Computed values

Crystal, Symmetry, Case, Functional, Remark, Result
quartz (SiO2), P3221, "P_Si-O_i pair, charge 0, spin 1/2, about C2 symmetry, nucleus: P with 5 O at 1.57 to 1.65 Å, part of the defect, 1.57 Å from the atom with the most spin", r2SCAN on HSE06 geometries, the isotropic part lacks core polarization, ³¹P Fermi contact hyperfine constant -101 MHz; axial hyperfine parameter b of phosphorus-31 (with A∥ = a + 2b) -1.37 MHz
bare TiN(100) slab, -, "reaction Ru(dmbd)(CO)3 → Ru(dmbd)(CO)2* + CO* (Ru(dmbd)(CO)3 = tricarbonyl(2,3-dimethylbutadiene)ruthenium) at a full inhibitor layer of aniline (bound by aniline → C6H6N* + ½ H2; 4.5 per nm²), 1.78 nm² cell, gas at 10 Pa", transition-state theory on r2SCAN+rVV10, "not checked against measurements; from a constrained structure, not a true saddle; its electronic state is in doubt; the inhibitors move aside, over an unknown barrier; with estimated vibrations", "activation energy for reaction out of the adsorbed state from the Arrhenius equation at 250 °C 3.76 eV; log10 A (s⁻¹), reaction from the adsorbed state, 250 °C 11.8; common logarithm of the forward reaction rate coefficient (per second, from the adsorbed state) at 250 °C -24.4; log10 of the reaction probability per impingement at T = 250 °C -39.7"
polar orthorhombic ZrO2 (space group Pca2_1) with 6.25% of the cations replaced by Al and 6.25% by Ta, -, "stress-free, one quasi-random Zr28Al2Ta2O64 cell, lowest unconstrained path found for polarization reversal in 32 formula units", r²SCAN, not checked against measurements; the saddle is unconfirmed, ferroelectric switching barrier 6.8 meV per formula unit
tetragonal (P42/nmc) ZrO2:Ba with Ba at a cation-site fraction of 6.25% and compensating V_O at an O-site fraction of 3.12%, -, "stress-free, one quasi-random Zr30Ba2O62 cell", HSE06, "not checked against measurements; the tetragonal cell is distorted, and is tetragonal only on average", shortest pseudocubic lattice parameter 5.121 Å; intermediate pseudocubic lattice parameter 5.136 Å; long-axis lattice parameter of the pseudocubic cell 5.235 Å
m-HfO2, -, "F_O-N_O pair, charge +1, spin 1/2, on the O site with 3 Hf at a mean 2.08 Å and the O site with 3 Hf at a mean 2.08 Å, about C1 symmetry, nucleus: Hf with 6 O at 2.04 to 2.23 Å and 1 N at 2.12 Å, 2.12 Å from the atom with the most spin", PBEsol on HSE06 geometries, this charge is never the stable one; the isotropic part lacks core polarization, isotropic hyperfine coupling constant of ¹⁷⁷Hf -21.0 MHz; ¹⁷⁷Hf anisotropic hyperfine parameter b (A∥ = a + 2b) -0.60 MHz
wurtzite ZnO with Mg on 16.7% of the cation sites, -, "(0001) film at -3% biaxial strain, one quasi-random Zn40Mg8O48 cell, lowest unconstrained path found for polarization reversal in 48 formula units", r2SCAN+rVV10, not checked against measurements, ferroelectric switching barrier 75.0 meV per formula unit
reduced-density amorphous InGaZnO4 (ρ = 4.75 g cm⁻³), -, "Ga atom (neighbours O at 1.82, 1.84 and 1.89 Å; H at 1.64 Å; nearest metal In at 3.16 Å; 1.64 Å from the defect) at an O vacancy holding two H (charge 0; as two H on metals; the missing O was bonded to 2 In and 1 Ga; nearest metals Ga at 1.7 Å, In at 2.0 Å, In at 2.4 Å, Ga at 3.3 Å and Zn at 3.8 Å)", HSE06 on r2SCAN geometries, such values missed their lab check; a learned potential made the glass, ⁷¹Ga quadrupole coupling constant (C_Q) 19.0 MHz; asymmetry ηQ of the quadrupole coupling tensor 0.56
B2 LaMg, Pm-3m, r2SCAN structure, LAK + Boltzmann transport with a constant relaxation time, the same calculation in r2SCAN missed its lab check on Hall coefficients for a constant mean free path, "ordinary RH (295 K, B → 0) -0.689 ×10⁻¹⁰ m³/C"